DFT results

Task: estimate the LAK on r2SCAN geometries result for an O atom (bonded to 4 In; 3.25 Å from the defect) at an O vacancy (charge 0; the missing O was bonded to 4 In; nearest metals In at 1.8 Å, In at 2.0 Å, In at 2.8 Å, In at 2.8 Å and In at 3.7 Å) in amorphous indium zinc oxide with an atomic In:Zn ratio of 5:1 (remark: such values missed their lab check; a learned potential made the glass; the structure isn't a minimum in HSE06; it may ionize in a larger cell; includes a lasting rearrangement of the glass).
Answer: ¹⁷O C_Q 1.64 MHz